Formula & System & Method & Remark & Binding energy to the surface (negative if bound) [eV] \\
\hline
ClF3 adsorbed on the α-cristobalite SiO2 (101) surface with 2.4 OSiMe3 nm⁻² and 2.4 OH nm⁻² & 0.61 intact molecules per nm² & ωB97M-V//r²SCAN+rVV10 & not checked against measurements; distant slab atoms move, so it may depend on the cell's size; one of several forms of this termination; at best metastable, as a reacted form is lower in r2SCAN+rVV10 & -0.60 \\